monoclinic hafnia, defect pair of a Lu-on-Hf substitution and a Ta-on-Hf substitution (LuHf–TaHf), charge 0, atom: O with 1 Ta at 1.91 Å, 1 Hf at 2.17 Å and 1 Lu at 2.20 Å, 1.9 Å from the defect
functional: r2SCAN ΔSCF
remark: such values missed their lab check
core-level O 1s binding-energy shift (relative to the same site in the perfect crystal): 0.14 eV
core-level O 1s binding-energy shift (relative to the mean over O's sites in the perfect crystal): -0.11 eV
initial-state part of the O 1s shift (relative to the same site in the perfect crystal): 0.26 eV
final-state (screening) part of the O 1s shift (relative to the same site in the perfect crystal): -0.12 eV